{"formula": "TiN (100), bare", "case": "reaction [C4H3S]* + Ru(tmm)(CO)3 → [C4H3S]Ru(tmm)(CO)2* + CO (Ru(tmm)(CO)3 = tricarbonyl(trimethylenemethane)ruthenium) at a full inhibitor layer of thiophene (bound by thiophene → C4H3S* + ½ H2; 3.9 per nm²), 1.78 nm² surface unit cell", "xc": "rev-vdW-DF2//r2SCAN+rVV10", "remark": "not checked against measurements", "transition-state level, with the zero of energy at the separated reactants [eV]": 1.22, "energy barrier with respect to the adsorbed state [eV]": 1.80, "ΔE, separated reactants → adsorbed products [eV]": 0.86, "reaction energy from the separated reactants to the separated products [eV]": 0.81}
{"formula": "Cl-transfer step from adsorbed ZnCl2 to the Rh(111) surface, ZnCl2* → ZnCl* + Cl*", "xc": "harmonic transition-state theory on RPBE//rev-vdW-DF2", "log10 k_fwd (s⁻¹) at 200 °C": 9.8, "log10 k_fwd (s⁻¹) at 300 °C": 10.2, "log10 k_fwd (s⁻¹) at 400 °C": 10.6, "log10 of the reverse rate constant in s⁻¹ at 300 °C, per site at unit coverages": 5.9, "log10 of the reaction probability per gas-surface collision at 300 °C": -0.1}
{"formula": "a Si vacancy near the interface of Si3N4 on Si(001)", "case": "3.8 Å into the Si from interface 2, at a site bonded to 4 Si", "xc": "TASK", "remark": "one site in one model; one charge is only metastable; includes a wider rearrangement of the stack; not converged with the cell's size; the same calculation in HSE06 missed its lab check", "thermodynamic transition level ε(+1/0) relative to the Si valence band maximum [eV]": -0.36}
{"formula": "the gas-phase dissociation SnF3(OH)⁺ → SnF3⁺ + OH", "xc": "ωB97M-V//ωB97X-D3(BJ)", "remark": "not checked against measurements", "reaction energy for dissociation at 0 K [eV]": 1.66}
{"formula": "Si0.5Ge0.5(100)-(2×1) with the dangling bond of every dimer atom saturated by one H", "case": "C atom (in CO; bonded to O, and to Si and Ge of the surface) of reacted CO (inserted into a surface Ge-Si bond), adsorbate coverage of 0.82 per nm²", "xc": "r2SCAN+rVV10", "remark": "one random arrangement of the alloy; other products may be lower", "interatomic distance between bonded C and O atoms [Å]": 1.20, "adsorbate–surface C–Si bond length [Å]": 1.95, "adsorbate–surface C–Ge bond length [Å]": 2.06, "vertical position with respect to the top non-H surface atom prior to adsorption [Å]": 1.1}
{"formula": "amorphous In-Ga-Zn-O (In:Ga:Zn = 3:2:1)", "case": "In atom (neighbours O at 2.10, 2.11, 2.14, 2.19, 2.20 and 2.33 Å; nearest metal Ga at 3.01 Å; 4.39 Å from the defect) at interstitial H (charge 0; as H on metal; nearest metals Zn at 1.7 Å, Zn at 2.3 Å, Ga at 2.9 Å, Ga at 3.2 Å and Ga at 3.3 Å)", "xc": "r2SCAN", "remark": "a learned potential made the glass; the structure isn't a minimum in HSE06; this form is never the stable one in HSE06", "s-orbital spin population in the atom's PAW sphere [electrons]": 0.001, "atomic p spin population (PAW sphere) [electrons]": 0.002, "nd↑ − nd↓ in the atom's PAW sphere [electrons]": 0.002}
{"formula": "hafnium nitride", "sg": "#225", "case": "vacancy-mediated Mn diffusion, replacing nitrogen, with a nitrogen-site vacancy as its partner", "xc": "optB86b-vdW on r2SCAN geometries", "remark": "not checked against measurements", "solute–vacancy binding enthalpy at 0 K (positive when the pair is bound) [eV]": 0.09}
{"formula": "wurtzite-structured Al0.75Sc0.25N(0001) thin film with hafnium (0001) top and bottom electrodes shorted together", "case": "8 cation monolayers, zigzag-chain minority-cation order, hcp Hf epitaxially strained to the film, single-domain state", "xc": "r2SCAN+rVV10", "remark": "not checked against measurements; an interface reacted", "normal component of the electric field within the film (negative if directed against the polarisation) [MV/cm]": 4.6}